the aqueous cleavage of the Si-N bond of Si(OH)2F-NHSiH3 (a cluster model of silicon nitride) by F⁻, 3 further explicit waters, etchant at 1 mol/L, associative path / r2SCAN-D4/SMD//B3LYP-D4 (remark: this method missed its lab check; the change with temperature is unreliable; ωB97M-V's Si-N barriers are far below those from measured etch rates) / log10 of the Eyring rate per bond in s⁻¹ (80 °C, 1 mol/L of etchant): 4.9